DFT results

| Compound | Space group | Case | Functional | Remark | Result |
|---|---|---|---|---|---|
| diamond cubic Si | Fd-3m | Se on Si's site next to Se on Si's site, charge +1, spin 1/2, about D3d symmetry, nucleus: Si with 4 Si at 2.35 to 2.37 Å, 2.35 Å from the atom with the most spin, mean of 12 alike | DD-PBE0 on HSE06 geometries | probably depends on the cell's size; sensitive to the k-mesh; the isotropic part lacks core polarization | isotropic ²⁹Si hyperfine coupling a 3.11 MHz; axial ²⁹Si hyperfine coupling b (A∥ = a + 2b) -0.30 MHz |
| amorphous oxide of Ga and Zn in the atomic ratio 5:1 | - | O atom (bonded to 2 Ga and 2 Zn; to 2 Ga and 1 Zn without the defect; 3.17 Å from the defect) at an O vacancy with one H 3.9 Å away (charge +1; as H on metal; the missing O was bonded to 3 Ga; the metals nearest to the vacant site are Ga at 1.8 Å, Ga at 2.1 Å, Ga at 2.4 Å, Ga at 2.9 Å and Ga at 3.2 Å) | r2SCAN | such values missed their lab check; a learned potential made the glass | quadrupole coupling C_Q of ¹⁷O 3.73 MHz; field-gradient asymmetry η 0.87 |
| gaseous CrCp(CO)2(NO) | - | name: dicarbonyl(cyclopentadienyl)(nitrosyl)chromium | ωB97M-V//ωB97X-D3(BJ) | spin-contaminated | Cr 3d share of the orbital emptied by vertical ionization 70 %; C 2p share of the orbital emptied by vertical ionization 14 %; O 2p share of the orbital emptied by vertical ionization 13 %; root-mean-square radius of the orbital emptied by vertical ionization 1.5 Å |
| vacancy-compensated Ca-doped Pca2₁ Hf0.5Zr0.5O2, Ca on 6.25% of cation sites and vacancies on 3.12% of O sites | - | (111) film, biaxial strain ε = 0%, one Hf15Zr15Ca2O62 quasirandom cell, lowest-lying unconstrained +P to −P path found, 32 f.u. | PBEsol | not checked against measurements | switching barrier 29.7 meV per formula unit |
| OH-terminated 4H-SiC(0001), one OH per outermost Si atom | - | ordered monolayer of the aminosilane C15H33NSi (O-H* + R-SiMe2(NMe2) → O-SiMe2R* + HNMe2, R = undec-10-enyl), areal density 2.04 nm⁻², 1-molecule supercell | optB88-vdW on rev-vdW-DF2 geometries | not checked against measurements; on the hexagonally stacked one of this polytype's two terraces; the reference surface relaxed to a lower form | reaction energy per molecule (from the uncoated surface and the gas, negative if favourable) -1.36 eV |
| bare Al(111) | - | ordered monolayer of the phosphonic acid C4H11O3P (R-PO(OH)2 → RPO3H* + ½ H2, R = butyl), 4.15 molecules per nm², 2 per cell | r2SCAN+rVV10 on rev-vdW-DF2 geometries | not checked against measurements | work function of the uncoated surface 4.15 eV |
| rutile SnO2 | P42/mnm | Mo on Sn's site, net spin 0 μB at charge +2 and 1 μB at charge +1 | DD-r2SCAN + one-dimensional multiphonon theory with HSE06 coupling | other routes probably dominate; depends on where the coupling is taken; such values missed their lab check badly, and real capture can be far faster | direct multiphonon capture cross-section at 300 K (hole capture at charge +1) 5.4e-22 cm² |
| cation–anion co-doped tetragonal ZrO2 (P42/nmc) with Sc on 6.25% of cation sites and Cl on 3.12% of anion sites | - | fully relaxed Zr30Sc2O62Cl2 supercell, one special quasi-random structure | r2SCAN+rVV10 | not checked against measurements; the tetragonal cell is distorted, and is tetragonal only on average | mean optical permittivity 5.07 |
| m-ZrO2 | - | Sc on the Zr site next to a vacancy on the O sublattice (ScZr–VO), most stable configuration of each charge state | HSE06 | its two charges lie on unlike sites or axes; not checked against measurements | transition level above valence band (0/-1) 4.50 eV; pressure coefficient of the transition level's height above the valence band (0/-1) 5 meV/GPa; pressure coefficient of the transition level's depth below the conduction band (0/-1) -9 meV/GPa |
| amorphous InGaZnO4 with 6.9 × 10¹⁴ OH groups/cm² | - | reaction O-H* + GaEt3 → O-GaEt2* + C2H6 (first ligand exchange), 1.16 nm² supercell | rev-vdW-DF2//r2SCAN+rVV10 | r2SCAN+rVV10 missed its lab check on barriers; one patch of a glass that a learned potential made | activation barrier (from the adsorbed state) 0.49 eV; transition-state energy (relative to the separated reactants) -0.79 eV; reverse barrier (from the adsorbed products) 1.58 eV; overall barrier (largest rise from any state to a later one, desorption included) 0.49 eV |
| AlSb (F-43m) with C on 6.25% of the Sb sites (1.1×10²¹ cm⁻³) | - | periodic array of neutral dopants, at the undoped r2SCAN+rVV10 lattice, no spin-orbit coupling | r2SCAN | not checked against measurements | number of free holes per dopant 1 |
| aqueous conversion of [Bi(C2H4NO2)(OH)(H2O)3]⁺ (pentagonal pyramidal, singlet, ligand bound by 1 amine N and 1 carboxyl O) to [Bi(C2H4NO2)(OH)(H2O)2]⁺ (square pyramidal, singlet, ligand bound by 1 amine N and 1 carboxyl O) | - | balanced by liquid water; ligand, in any protonation state: glycinate | LC-ωPBE-D3(BJ)/SMD//B3LYP-D4 with no outer waters | not checked against measurements | standard Gibbs energy change at 25 °C -8.4 kJ/mol |
| aqueous oxidation of the Si-H bond of Si(SiH3)(CH3)(OH)-H (a cluster model of silicon with carbon) by peracetic acid | - | with 3 extra water molecules treated explicitly, 1 mol L⁻¹ etchant, oxidation via a multistep mechanism | ωB97M-V/SMD//B3LYP-D4 | this method missed its lab check | log10 of the Eyring rate per bond in s⁻¹ (25 °C, 1 mol/L of etchant) -6.3; log10 of the second-order Eyring rate constant per bond in L mol⁻¹ s⁻¹ (25 °C, dilute limit) -6.3 |
| CH2CCH(CH2)O on Ir(100) | - | - | r2SCAN+rVV10//rev-vdW-DF2 | the same calculation in rev-vdW-DF2 missed its lab check | formation energy (against CH4(g), H2O(g) and H2(g)) 3.41 eV |
| RuCl2(CO)3* → RuCl2(CO)2* + CO* on Ru(0001) precovered with 15.7 Zn atoms/nm² | - | surface cell area 1.02 nm² | harmonic transition-state theory on optB88-vdW//rev-vdW-DF2 | the same calculation in rev-vdW-DF2 missed its lab check on clean surfaces' barriers; may be too fast, as any rise to the separated fragments isn't counted | log10 of the reaction probability per collision from the gas (300 °C) 0.0 |
| shorted ferroelectric capacitor with P4mm PbZr0.5Ti0.5O3(001) meeting the terminal Ni plane of NiAl(001) at both interfaces | - | 17 cation planes thick, ending in PbO, ordered alloy, CsCl-type NiAl strained to fit the film, abrupt single-domain model | spin-polarized r2SCAN+rVV10 on geometries relaxed without spin | the same calculation in r2SCAN+rVV10 missed its lab check; includes any change in the interface's bonding | change in the electron barrier on polarization switching (pointing away from the electrode minus toward it) 0.75 eV |